Computed values

Ni7Pt (Fm-3m), (331) surface
functional: r2SCAN
surface energy: 2.29 J/m²

cubic terbium ruthenium phosphide (TbRu4P12) (Im-3), (110) surface
functional: r2SCAN
surface energy: 1.57 J/m²

cubic intermetallic V7Pt (211) surface (Im-3m)
functional: r2SCAN
surface energy: 2.99 J/m²

tetragonal Pb8Zr4Ti3GeO24 (105) surface (I4mm)
functional: r2SCAN
surface energy: 0.95 J/m²

hexagonal intermetallic ThAl3 (10-11) surface (P63/mmc)
functional: PBEsol
surface energy: 1.42 J/m²

monoclinic hafnium zirconium nitride (Hf5ZrN4) (C2/m), (100) surface
functional: r2SCAN+rVV10
surface energy: 2.03 J/m²

monoclinic copper niobium oxide (CuNbO3) (C2/m), (11-1) surface
functional: r2SCAN
surface energy: 0.72 J/m²

monoclinic Ag2SnTe2S (021) surface (Cc)
functional: r2SCAN
surface energy: 0.29 J/m²

monoclinic Sr3B2S6 (10-1) surface (C2/c)
functional: r2SCAN
surface energy: 0.38 J/m²

monoclinic Sn16Sb(BF4)7F28 (20-3) surface (Cm)
functional: r2SCAN+rVV10
surface energy: 0.19 J/m²

Cu16Cd7SnSi8Se24S8 (Cm), (001) surface
functional: r2SCAN
remark: may be polar
surface energy: 0.45 J/m²

Tb2MgGe2 (P4/mbm), (100) surface
functional: PBEsol
surface energy: 1.35 J/m²